crystal	space group	case	theory	remark	result
the aqueous oxidation of the Ge-H bond of Ge(GeH3)2(OH)-H (a cluster model of germanium) by peracetic acid	-	3 further explicit waters, etchant at 1 mol/L, one-step oxidation	B3LYP-D4/C-PCM	this method missed its lab check; B3LYP-D4 and ωB97M-V disagree, so the saddle may be misplaced; ωB97M-V's barriers for Ge and SiGe are far above those from measured etch rates	Gibbs free energy at 25 °C of the upper point relative to the lower point (points taken from the ωB97M-V barrier) 73.8 kJ mol⁻¹
InMe3 adsorbed on Ge(100)-(2×1), with one OH and one H on each dimer, and every OH on the same side of the row	-	coverage 0.78 per nm², intact	r²SCAN+rVV10	at best metastable, as a reacted form is lower in r2SCAN+rVV10	adsorbate net charge from Bader analysis -0.04 e; E_vac(after adsorption) − E_vac(before adsorption) 0.26 eV
SrCd2Ga2	I4/mmm	r2SCAN structure	r²SCAN + SOC + Boltzmann transport with a constant relaxation time	the same calculation in r2SCAN missed its lab check on Hall coefficients for a constant mean free path	ordinary low-field Hall coefficient R_H for B ∥ a at 295 K (negative for electrons) 1.09 ×10⁻¹⁰ m³/C; initial slope dρ_H/dB of the ordinary Hall resistivity at 295 K for B ∥ c (negative if electron-like) -0.025 ×10⁻¹⁰ m³/C; 295 K ordinary Hall coeff. (low field, avg. over directions, − for electrons, + for holes) 0.722 ×10⁻¹⁰ m³/C
4H-SiC(0001) surface with one OH group bonded to each topmost Si	-	reaction OH* + aniline → NHPh* + H2O, 0.98 nm² cell, gas at 10 Pa	transition-state theory on r²SCAN+rVV10	this method missed its lab check on sticking probabilities; a higher saddle may lie on the way; an unconfirmed saddle; on the hexagonally stacked one of this polytype's two terraces; with estimated vibrations	Arrhenius activation energy of the reaction from the adsorbed state at 250 °C 3.37 eV; log10 of the prefactor of the reaction from the adsorbed state in s⁻¹ at 250 °C 12.7; log10 k_fwd (k_fwd in s⁻¹, adsorbed reactant) at 250 °C -19.8; log10 of the backward rate constant (s⁻¹) at 250 °C -6.2; log10 of the reactive sticking coefficient at 250 °C -31.7
Si0.5Ge0.5(100)-(2×1), with one H on each dimer atom, then modified (H replaced by F: 1.6 per nm²)	-	recoil ejection of SiF from the surface, kick along the outward normal to the group SiF as a whole, which has 3 Si-Ge bonds to the surface and whose Si lies 1.53 Å below the highest atom, 1.22 nm² cell at 0 K, one trajectory after a recoil of 7.469 eV	r²SCAN molecular dynamics	-	pull-back force on SiF at 10.3 fs 3.42 eV/Å; pull-back force on SiF at 20.8 fs 4.24 eV/Å; pull-back force on SiF at 32.8 fs 2.07 eV/Å; pull-back force on SiF at 49.3 fs 0.95 eV/Å; pull-back force on SiF at 65.8 fs 1.10 eV/Å; pull-back force on SiF at 86.8 fs 0.92 eV/Å
gaseous MoCl3(OMe)	-	name: trichloro(methoxo)molybdenum	PBE0-D3(BJ)//ωB97X-D3(BJ)	not checked against measurements	IE_v 8.38 eV; adiabatic ionization energy 8.04 eV; EA (vertical) 1.35 eV; adiabatic electron affinity E_ea 2.28 eV; E(neutral) − E(anion) at the anion's equilibrium geometry 3.17 eV
gas-phase reaction Cu(hfac)(py) → Cu(hfac) + pyridine	-	hfac: hexafluoroacetylacetonato, py: pyridine	ωB97M(2)//PBE0-D3(BJ)	this method missed its lab check	reaction enthalpy for bond cleavage at 298 K 166.9 kJ mol⁻¹
V_O defect in the interface region of Al2O3 on Al0.25Ga0.75N(0001)	-	1.1 Å into the amorphous Al2O3 from interface 1, the Ga face, (0001), of Al0.25Ga0.75N against Al2O3, at a site bonded to 2 Al + 1 Ga	TASK	one site in one model; shallow levels aren't counted; a lower structure may be missing	stable charge state at the VBM of Al0.25Ga0.75N 2 e; equilibrium charge state with E_F at the conduction band edge of Al0.25Ga0.75N 0.00 e
bare (111)-oriented copper surface	-	surface Cu atom (bonded to 9 Cu, and to O of the adsorbate; level with the adsorbate-free surface's top heavy atom; one of 5 alike) beside reacted H2O2 (split into 2 × OH (on Cu)), coverage 1.14 per nm²	r²SCAN+rVV10	other products may be lower	length of the shortest copper–copper bond 2.45 Å; longest Cu–Cu bond length 2.70 Å; surface–adsorbate Cu–O bond length 1.98 Å
ZnO(0001) (wurtzite, hydroxylated, 5.6 bridging OH/nm²)	-	C atom (in C2H5S; bonded to 3 H and C) of reacted EtSH (split into C2H5S (on Zn) and H (on O)), coverage 0.92 per nm²	PBEsol ΔSCF on r²SCAN+rVV10 geometries	its lab check passed, but had no case like this; the slab has an unscreened polarization field; the slab's own field lowers the top's lines by roughly 0.2 eV against the substrate's; other products may be lower	C 1s binding energy (referenced to the vacuum level of the adsorbate-free surface, calibrated to one measured line) 288.50 eV
OSG (SiCOH) with one methyl group per Si atom (modeled as Si22C22O33H66)	-	one Ar atom, at one cell's bottleneck, centred 1.87 Å from the nearest atom of the undisturbed glass, closest contact Ar to H 2.63 Å	PBE0-D3(BJ) on r²SCAN+rVV10 geometries	not checked against measurements; the glass is a bond-switching model	permeation barrier (highest point on the lowest-barrier path through the glass, relative to the free gas) 0.18 eV; E_a for diffusion (highest transition state on the easiest route through the glass vs. the most stable site) 0.33 eV
monoclinic hafnium oxide	P2_1/c	interstitial O paired with a Si-on-Hf substitution, charge 0, at a 4-fold site of O, C1 symmetry, local vibrational mode: the highest of 2, mainly a stretch of O-O	HSE06 at r²SCAN's lattice	its lab check passed, but had no case like this	harmonic wavenumber 1087 cm^-1
gaseous SeF3⁻	-	singlet, anion of: selenium trifluoride	ωB97X-D3(BJ)	-	harmonic frequency 1 of 6 (lowest to highest) 202 cm^-1; harmonic frequency 2 of 6 (lowest to highest) 223 cm^-1; harmonic frequency 3 of 6 (lowest to highest) 314 cm^-1; harmonic frequency 4 of 6 (lowest to highest) 430 cm^-1; harmonic frequency 5 of 6 (lowest to highest) 454 cm^-1; harmonic frequency 6 of 6 (lowest to highest) 644 cm^-1
gas-phase negative ion formation via e⁻ + CoCl(NH2) → Co(NH2)⁻ + Cl	-	-	ωB97M-V//ωB97X-D3(BJ)	not checked against measurements	minimum energy thermochemically required for the reaction at 0 K 3.60 eV
amorphous SiCN:H with a hydrogen content of 39 at.% (simulation cell Si36N22C28H54)	-	reaction Si-C + HF → Si-F + H-C of one molecule with one Si-C bond, at one 1.89 Å bond picked for a low product, with the attacked Si bonded to 1 H, 1 N and 2 C, and the leaving C to 1 H and 3 Si at angles of 90°, 110° and 146° to the bond	r²SCAN+rVV10	not checked against measurements; the glass is a bond-switching model	energy of the unreacted molecule adjacent to the bond vs. the isolated molecule and guest-free glass -0.38 eV
Ni(iPr-dad)2 adsorbed on Ni(111)	-	iPr-dad: 1,4-diisopropyl-1,4-diazabutadiene	rev-vdW-DF2	-	d_min(N–Ni), adsorbate N to surface Ni 1.96 Å; d_min(C–Ni), adsorbate C to surface Ni 2.00 Å; d_min(H–Ni), adsorbate H to surface Ni 1.79 Å; longest carbon-carbon bond length in the adsorbate 1.54 Å; longest Ni-N bond length in the adsorbate 2.08 Å; longest C-N bond length in the adsorbate 1.51 Å